Calculated properties

DFT-PBEsol run on Ge2Sn (P-3m1), (11-20) surface, 4.2 Å film, hydrogen-capped finished: surface energy referenced to the bulk and molecular H2 = 0.364 J m-2
r2SCAN+D4 run on lonsdaleite (C) (P6_3/mmc, #194), (10-10) slab, slab thickness 8.7 Å, H-passivated (remark: doubtful: it includes the strain energy of another functional's geometry) finished: surface energy referenced to the bulk and molecular H2 = -0.506 J m-2
DFT (LDA) run on wurtzite SiC(10-10), slab thickness 13.3 Å, H-passivated (remark: doubtful: it includes the strain energy of another functional's geometry) finished: surface energy referenced to the bulk and molecular H2 = -0.113 J m-2
PET-OMAD-S (machine-learned potential) run on SnGe3(11-20) (P3m1, #156), slab thickness 6.3 Å, H-passivated finished: surface energy referenced to the bulk and molecular H2 = 0.329 J m-2
r2SCAN+rVV10 run on GeSi2(11-20) (P3m1, #156), slab thickness 3.9 Å, H-passivated finished: surface energy referenced to the bulk and molecular H2 = 0.279 J m-2
optB88-vdW run on zinc-blende SiGe(110), slab thickness 9.9 Å, H-passivated (remark: doubtful: it includes the strain energy of another functional's geometry) finished: surface energy referenced to the bulk and molecular H2 = 0.354 J m-2
DFT-PBEsol run on Ge(001), slab thickness 13.0 Å, H-passivated (remark: doubtful: it includes the strain energy of another functional's geometry) finished: surface energy referenced to the bulk and molecular H2 = 0.387 J m-2
PET-MAD-S 1.6 (machine-learned potential) run on SnSiGe2(11-20) (R3m, #160), slab thickness 4.2 Å, H-passivated finished: surface energy referenced to the bulk and molecular H2 = 0.345 J m-2
PET-OMat-S (machine-learned potential) run on Si3GeSn2(100) (Imm2, #44), slab thickness 4.1 Å, H-passivated finished: surface energy referenced to the bulk and molecular H2 = 0.140 J m-2
PET-OMAD-S (machine-learned potential) run on GeSi3(100) (Fmm2, #42), slab thickness 11.7 Å, H-passivated finished: surface energy referenced to the bulk and molecular H2 = 0.202 J m-2
DFT (LDA) run on SnSi2Ge3(100) (I-4m2, #119), slab thickness 6.1 Å, H-passivated (remark: doubtful: it includes the strain energy of another functional's geometry) finished: surface energy referenced to the bulk and molecular H2 = 0.105 J m-2
MACE-MPA-0 (machine-learned potential) run on wurtzite SnC (P63mc), (10-10) surface, 9.2 Å film, hydrogen-capped finished: surface energy referenced to the bulk and molecular H2 = -0.547 J m-2
PET-OMat-S (machine-learned potential) run on SnGeSi4(010) (Imm2, #44), slab thickness 4.0 Å, H-passivated finished: surface energy referenced to the bulk and molecular H2 = 0.127 J m-2
PET-OMAD-S (machine-learned potential) run on Ge3Si (P3m1), (11-20) surface, 12.0 Å film, hydrogen-capped finished: surface energy referenced to the bulk and molecular H2 = 0.273 J m-2
DFT-r2SCAN run on SnSi3 (Pmn21), (100) surface, 8.1 Å film, hydrogen-capped finished: surface energy referenced to the bulk and molecular H2 = 0.167 J m-2
PW91 run on SnSi5(010) (Imm2, #44), slab thickness 17.8 Å, H-passivated (remark: doubtful: it includes the strain energy of another functional's geometry) finished: surface energy referenced to the bulk and molecular H2 = 0.125 J m-2